Calculated properties

Crystal & Symmetry & System & Method & Result \\
\hline
NbTaV$_{2}$Si$_{4}$ & Pmmm, #47 & - & DFT (PBE) & DOS near E$_{F}$ (about ±0.2 eV) 0.587 states/eV per atom \\
YScAl$_{2}$O$_{6}$ & P-3m1, #164 & biaxially strained by +1.2% in the (10-10) plane & mBJ & calculated E$_{g}$ (direct) 5.629 eV \\
MgS (magnesium sulphide) & P6$_{3}$mc, #186 & -0.5% uniaxial strain parallel to [1-100] & MACE-MPA-0 (machine-learned potential) & strain-induced change in total energy 0.098 meV/atom; tension-positive uniaxial stress -0.269 GPa \\
MgZn$_{4}$S$_{4}$Se & R3m, #160 & -0.75% uniaxial strain parallel to [1-100] & DFT (PBEsol) & calculated bandgap 1.71 eV \\
Zr$_{2}$Si$_{3}$C$_{3}$Sn$_{2}$ & P3m1, #156 & P = 4 GPa & r²SCAN+rVV10 & DOS near E$_{F}$ (about ±0.2 eV) 0.484 states/eV per atom \\
Fe$_{9}$PtPd$_{2}$ & P4/mmm, #123 & - & rev-vdW-DF2 & calculated bandgap 0.00 eV \\
TiAl2 & P-3m1 & - & DFT-LDA & DOS near E$_{F}$ (about ±0.2 eV) 0.885 states/eV per atom \\
Pt$_{8}$Ge$_{3}$Si & Pmm2, #25 & - & LAK & DOS near E$_{F}$ (about ±0.4 eV) 0.353 states/eV per atom \\
Si$_{4}$GeSn$_{3}$ & P2, #3 & - & TPSS & ΔH$_{f}$ 0.15 eV per atom \\
GaAl$_{2}$PAs$_{2}$ & Cm, #8 & biaxially strained by -1.5% in the (001) plane & AM05 & electron effective mass 0.33 m₀ \\
SrNbAsO$_{6}$ & P312, #149 & - & PW91 & calculated E$_{g}$ (direct) 2.330 eV \\
Ga$_{2}$AlP$_{3}$ & P6$_{3}$mc, #186 & - & optB88-vdW & volume per atom 21.3 Å^3/atom \\
In$_{3}$AlSb$_{3}$As & Pm, #6 & +3.6% uniaxial strain parallel to [010] & DFT (PBE) & maximum first-shell As–neighbour separation r$_{max}$ 2.735 Å; average transverse strain -1.017 % \\
CuO & - & sheet & DFT (PBE) & WF 4.13 eV \\
RuIr & P4/mmm & +0.75% shear strain between [001] and [110] & DFT (PBEsol) & ⟨d$_{NN}$⟩ 2.677 Å; shortest Ir–neighbor distance in the first coordination shell 2.677 Å; maximum first-shell Ir–neighbour separation r$_{max}$ 2.697 Å \\
Sc$_{2}$InGaO$_{6}$ & P-3m1, #164 & biaxially strained by -1% in the (0001) plane & DFT (PBEsol) & lattice constant a 3.334 Å; lattice constant c 12.48 Å; density 5.119 g cm⁻³; ⟨d$_{NN}$⟩ 2.054 Å; shortest Ga–neighbor distance in the first coordination shell 2.130 Å; maximum first-shell Ga–neighbour separation r$_{max}$ 2.130 Å \\